rhombohedral GeTe, neutral point defect v_Te, periodic cell with 32 atoms
functional: r²SCAN
average outward breathing displacement of the defect's nearest neighbours: -0.254 Å
largest displacement of a host atom: 0.805 Å

ordered Mg0.25Zn0.75O (11-20) surface (space group P3m1, No. 156), film thickness 6.4 Å
functional: SevenNet-l3i5 (machine-learned potential)
surface energy γ: 0.99 J/m²

face-centered cubic Cu
functional: WC
mean density of states in a window of roughly ±0.4 eV centred on EF: 0.315 states/eV per atom
direction-averaged Drude plasma frequency: 9.034 eV
(ρλ)_avg over directions: 6.789 10⁻¹⁶ Ω m²
observed: plasma energy 8.88 eV (Drude fit to measured dielectric function)

CuZnS2 (space group P3m1, No. 156), point defect P_S (next to 1 Cu and 3 Zn), +2% equibiaxial strain parallel to (0001), P doping level 25%
functional: GGA-PBEsol
a: 3.741 Å
length of lattice vector c: 6.105 Å
⟨dNN⟩ (dopant site, 4-fold coordination): 2.329 Å
change in cell volume per atom: 0.302 %

AuBi2 (111) surface (space group Fm-3m, No. 225), film thickness 4.1 Å
functional: r2SCAN+D4
remark: doubtful: it includes the strain energy of another functional's geometry
surface energy γ: 0.49 J/m²

CdSnSb2 (space group R3m), Al substituting for Sn, 1 in 7
functional: GGA-PBEsol
a: 4.578 Å
length of lattice vector c: 22.36 Å
⟨dNN⟩ (dopant site, 4-fold coordination): 2.724 Å
change in cell volume per atom: -1.495 %

AuCu3Sn4 (space group C2/m), (010) surface, 6.3 Å film
functional: r²SCAN
work function: 4.43 eV

Na2PdC2 (11-20) surface (space group P-3m1, No. 164), film thickness 4.5 Å
functional: r²SCAN
valence band maximum below the vacuum level: 3.25 eV

BC8 Si, neutral point defect v_Si, 32-atom simulation cell, with respect to the elemental phases
functional: r²SCAN
E_f: 2.40 eV
observed: Si (Fd-3m): vacancy formation energy 4 eV (single crystal, approximate value, deduced from VH4 complex concentration, quenching of hydrogen-doped samples)

TiMoN (110) surface (space group I41md, No. 109), film thickness 7.4 Å
functional: GGA-PBEsol
⟨dNN⟩: 1.976 Å
slab thickness d between the centres of the outermost atoms: 5.984 Å
smallest interatomic separation: 1.854 Å

Bi2O2Se (101) surface (space group I4/mmm, No. 139), film thickness 7.4 Å
functional: GGA-PBEsol
surface energy γ: 0.49 J/m²

HfSiC2 (space group R3m, No. 160), point defect B_Si, substitution level 1/7
functional: revTPSS
total spin moment per cell: 0.970 Bohr magnetons
maximum local spin moment: 0.128 Bohr magnetons